DFT results

formula & symmetry & case & method & remark & result \\
\hline
indium aluminum antimonide (InAl2Sb3) & No. 119 & - & LDA & - & bulk modulus 54 GPa \\
GaB2N3 & No. 44 & biaxial ε∥ = +1.6%, (001) plane & PET-OMAD-S (machine-learned potential) & - & mean atomic volume 8 Å^3/atom \\
Co2Cu2AlGaAs2 & Pm & - & optB88-vdW & - & DOS within ~0.2 eV of EF 0.409 states/eV per atom \\
LiZn3SbO6 & R-3c & - & PBEsol & - & a-axis length 9.133 Å; c-axis length 10.61 Å; crystallographic density Dx 5.468 g/cm^3; average distance from each atom to its closest neighbor 1.979 Å \\
Mg3ZnTe4 & P-43m & +1% biaxial strain in the (111) plane & PBE & - & directionally averaged hole effective mass (harmonic mean) 0.347 m₀; elastic strain energy 1.364 meV atom⁻¹; ⟨σ∥⟩ (tension positive) 0.665 GPa \\
CuH2AsO4 & No. 33 & under uniaxial strain of -1.5% in the [010] direction & PBE & doubtful & calculated minimum vertical band gap 0.312 eV \\
Na3Cl2F & No. 139 & - & HSE06@PBE & - & calculated minimum vertical band gap 6.361 eV \\
strontium ruthenium oxide (Sr3Ru2O7) & No. 139 & under uniaxial strain of +2% in the [100] direction, other dimensions fixed & PBE & - & magnetic moment 0.3 μB/atom \\
ordered W0.5Mo0.5 & No. 65 & biaxial ε∥ = +3%, (010) plane & PBE & - & DOS within ~0.2 eV of EF 0.556 states/eV per atom; Fermi-surface average of vF 7.537 10⁵ m/s; elastic strain energy 38.15 meV atom⁻¹; ⟨σ∥⟩ (tension positive) 12.77 GPa \\
Ga2AlB2N5 & Imm2 & -1.2% biaxial strain in the (001) plane & rVV10 & - & frequency of the lowest Γ-point optical mode (negative values denote imaginary frequencies) 148.8 1/cm \\
scheelite-type KTcO4 & - & at 6 GPa & MACE-MPA-0 (machine-learned potential) & without LO-TO splitting & highest Γ-point phonon frequency 927 1/cm \\
strontium calcium tin oxide (SrCaSn2O6) & No. 225 & - & PBE & doubtful & directionally averaged hole effective mass (harmonic mean) 1.029 m₀ \\
TaNb2CN2 & No. 156 & biaxial ε∥ = +1%, (0001) plane & PBE & - & DOS within ~0.2 eV of EF 0.406 states/eV per atom \\
lithium tin oxide (Li8SnO6) & No. 148 & - & PBE+D3(BJ) & - & calculated bandgap 4.0 eV \\
TiSiO4 & No. 82 & - & r²SCAN & - & directionally averaged hole effective mass (harmonic mean) 1.652 m₀ \\
intermetallic MoRu11 & No. 155 & under uniaxial strain of -1% in the [1-100] direction & GFN1-xTB (tight binding) & - & mean atomic volume 14 Å^3/atom \\
ordered Cd0.5Hg0.5O & No. 123 & biaxial ε∥ = +2.4%, (001) plane & PBE+D3(BJ) & - & DOS within ~0.2 eV of EF 0.153 states/eV per atom; Fermi-surface average of vF 3.869 10⁵ m/s \\
LaPbAlNbO6 & No. 216 & biaxial ε∥ = +1%, (111) plane & r²SCAN & - & DOS within ~0.2 eV of EF 0.518 states/eV per atom; elastic strain energy 1.051 meV atom⁻¹; ⟨σ∥⟩ (tension positive) 1.823 GPa \\
intermetallic NiCuAl2 & No. 123 & - & PBEsol & - & c13 133.1 GPa; c33 195.7 GPa; c44 119.0 GPa; Drude ħω_p (rms average over x, y and z) 6.941 eV; free-carrier plasma energy in the ab plane 6.998 eV; Drude ħω_p (c-axis component) 6.825 eV \\
ruthenium cobalt silicide (RuCo2Si6) & No. 139 & - & rSCAN & - & calculated bandgap 0.0 eV \\
tetragonal Ruddlesden-Popper Sr3Hf2O7 & No. 139 & at 3 GPa & r²SCAN & - & relative volume change -1.911 % \\
WMoS3Se & No. 156 & under uniaxial strain of -1.2% in the [0001] direction & HSE06@PBE & - & calculated bandgap 1.1 eV \\
Sn2Ge2SeTe3 & Cm & -0.75% uniaxial strain along [001] & r²SCAN & - & mean atomic volume 29 Å^3/atom \\
AlB2P3 & No. 156 & - & PBE+D3(BJ) & - & crystallographic density Dx 2.567 g/cm^3; average distance from each atom to its closest neighbor 2.012 Å; a-axis length 3.206 Å; c-axis length 20.57 Å; avg. NN distance at the P site (3 neighbors) 2.025 Å \\